Task: estimate the ωB97X-D3(BJ) result for the reactant complex of the gas-phase oxidative addition Rh(EtCp) + H2S → RhH(EtCp)(SH) (triplet).
Answer: d(S–H) for the bond broken by the reaction 1.35 angstrom, S-H Mayer bond order (bond broken by the reaction) 0.94, d(Rh–S) for the bond formed by the reaction 2.32 angstrom, Mayer bond order of the new Rh–S bond made by the reaction 0.63, d(Rh–H) for the bond formed by the reaction 3.01 angstrom and Mayer bond order of the new Rh–H bond made by the reaction 0.00

Task: estimate the ωB97X-D3(BJ) result for the gas-phase oxidative addition RhCl3 + H2S → RhH(SH)Cl3.
Answer: R_S–H (reacting bond in reactant 2) 1.34 angstrom, Mayer bond order of the reacting S-H bond in the second reactant 0.99 and net atomic charge of S in the second reactant from Hirshfeld analysis -0.13 e

Q: What does ωB97X-D3(BJ) give for the transition state of the gas-phase oxidative addition Rh(acac) + H2S → RhH(acac)(SH) (singlet path, step 2 of 2; acac: acetylacetonate)?
A: The d(S–H) for the bond broken by the reaction is 1.67 angstrom, the S-H Mayer bond order (bond broken by the reaction) is 0.43, the d(Rh–S) for the bond formed by the reaction is 2.31 angstrom, the Mayer bond order of the new Rh–S bond made by the reaction is 0.80, the d(Rh–H) for the bond formed by the reaction is 1.59 angstrom and the Mayer bond order of the new Rh–H bond made by the reaction is 0.58.